CrVO4-type indium orthophosphate
functional: r²SCAN+U
net magnetic moment: 0.00 μB/atom

Hg3Au2S4 (Ccce)
functional: r²SCAN+rVV10
density: 8.27 g/cm³
energy above competing phases: 45 meV/atom
cohesive energy: 2.60 eV/atom

hexagonal CaAgBi (No. 194)
functional: DFT-HSE06
calculated band gap: 0.00 eV

monoclinic K2TiOS2 (No. 9)
functional: DFT-PBE
formation energy: -1.75 eV/atom

hexagonal osmium monoboride (No. 194)
functional: DFT-r2SCAN
calculated band gap: 0.00 eV

trigonal Hf2N2S (No. 164)
functional: DFT-r2SCAN
shear modulus: 88.1 GPa
Young's modulus: 227 GPa

LiCaMnH8 (I-4)
functional: DFT-r2SCAN
volume: 8.3 Å³/atom

Co2Ga5Ge (Pnnm)
functional: DFT-r2SCAN
net magnetic moment: 0.00 μB/atom

hexagonal sodium tetrahydridoborate (No. 186)
functional: DFT-r2SCAN
formation energy: -0.37 eV/atom
lab value: NaBH4 (Fm-3m): formation enthalpy -43.82 kcal/mol (298 K)

tetragonal Ta3Ru5B2 (No. 127)
functional: DFT-r2SCAN
centre of the filled Ru d states: -3.60 eV

Cs2HgSnF6 (Fm-3m)
functional: DFT-r2SCAN
calculated least direct gap: 3.86 eV

CeScGe (I4/mmm)
functional: DFT-r2SCAN
net magnetic moment: 0.68 μB/atom

monoclinic sulfur(IV) chloride (No. 12)
functional: r²SCAN+D4
formation energy: -0.27 eV/atom

hexagonal Ti2Nb2C3S (No. 194)
functional: DFT-r2SCAN
volume: 11.8 Å³/atom

monoclinic NaMn2F6 (No. 7)
functional: r²SCAN+U
remark: the magnetic order is undecided
largest atomic moment: 3.85 μB
magnetisation: 0.89 T
size of the spin polarisation at Fermi level: 100 %
lead of parallel spins over the best other order: 0.4 meV per magnetic atom

Rb2K4O3 (C2/m)
functional: DFT-HSE06
calculated least direct gap: 3.03 eV
density: 2.98 g/cm³

tetragonal CsPb2Br5 (I4/mcm)
functional: r²SCAN+rVV10
volume: 33.5 Å³/atom

monoclinic RbCr2Cl6 (No. 8)
functional: r²SCAN+U+rVV10
remark: the magnetic order is undecided
largest atomic moment: 3.40 μB
magnetisation: 0.00 T
lead of parallel spins over the best other order: -40 meV per magnetic atom

tetragonal MgMnSn (No. 129)
functional: DFT-HSE06
calculated band gap: 0.00 eV

monoclinic SrZnSiO4 (No. 9)
functional: DFT-PBE
formation energy: -2.54 eV/atom

U2OsC2 (I4/mmm)
functional: DFT-PBE
largest atomic moment: 0.50 μB
magnetisation: 0.00 T
size of the spin polarisation at Fermi level: 0.0 %
lead of parallel spins over the best other order: -2 meV per magnetic atom

tetragonal BaPbMnO4 (No. 107)
functional: DFT-r2SCAN
gain of a spin spiral over the lowest collinear order: 0.0 meV per magnetic atom
twist of the spin spiral: 0 ° per nm
angle from collinear of the spiral's nearest spins that turn: 0.00 °
share of a twist's cost that competing couplings take away: 25 %

orthorhombic Mg2BeN2 (No. 72)
functional: HSEsol
formation energy: -0.88 eV/atom

hexagonal PbThF6 (No. 187)
functional: DFT-PBE
formation energy: -3.39 eV/atom